First-principles data

## bare RuAl(110), surface Ru atom (bonded to 6 Al and 4 Ru, and to Ga of the adsorbate; level with the adsorbate-free surface's top heavy atom) beside reacted GaCl3 (split into ClGa (on Ru) and 2 × Cl (on Al and Ru)), coverage 1.00 per nm²
PBEsol ΔSCF on r2SCAN+rVV10 geometries results
remark: its lab check passed, but had no case like this; other products may be lower
Ru 3d5/2 core-level shift with respect to the substrate line: 0.00 eV